Simulation summary

Compound; Space group; Case; Theory; Remark; Average electron effective mass [m_e]; experimental value
tetragonal Sr₂MgWO₆; P4/mcc; -; DFT (PBE); doubtful; 1.52; -
Sr2HfSiO6; P4/mmm; at 5 GPa; BLYP; -; 0.41; -
tetragonal LaScGa₂O₆; I4̄2m; -; DFT (r2SCAN); -; 1.54; -
tetragonal ordered Zr₀.₇₅Hf₀.₂₅O₂; P4/mmm; at a pressure of 6 GPa; DFT (r2SCAN); -; 0.88; -
rhombohedral MgAl₂SnO₆; R32; -; DFT-LDA; -; 0.33; -
tetragonal InGa₂Al₅N₈; P4̄2m; ε_biax = -1.5% in the (001) plane; DFT (PBE); -; 0.24; -
monoclinic ordered Sn₀.₂₅Ge₀.₇₅S; Pm; keeping the SnGe₃Se₄ lattice; rev-vdW-DF2; -; 0.34; -
tetragonal TiSiO₄; P4₁22; -; DFT (PBE); doubtful; 2.44; -
tetragonal Li₂SrSnS₄; I4̄2m; -; DFT (PBE); doubtful; 0.49; -
rhombohedral ordered Ge₀.₁₂₅Si₀.₈₇₅C; R3m; -1% [0001] uniaxial strain; GFN1-xTB (tight binding); -; 0.61; -
hexagonal ordered Li₃P₀.₅As₀.₅; P6̄m2; ε_biax = +4.5% in the (101̄0) plane; AM05; -; 0.31; -
monoclinic ordered Mg₀.₂₅Zn₀.₇₅O; Pm; [100], [001] shear strain component = +3%; PBE+D3; -; 0.21; -
w-BN; -; ε_biax = +0.8% in the (112̄0) plane; DFT (PBE); -; 0.42; -
rock-salt KBr; Fm-3m; at 4 GPa; DFT (PBE); -; 0.36; KBr (Fm-3m) at ambient pressure: electron mass 0.7 m_e (polaron mass, cyclotron resonance)
cubic K₂SnCl₆; Fm3̄m; +2.4% [110] uniaxial strain; DFT (r2SCAN); -; 0.41; -
tetragonal Ba₃ZrTi₂O₉; P4mm; at a pressure of 15 GPa; DFT (PBEsol); -; 0.58; -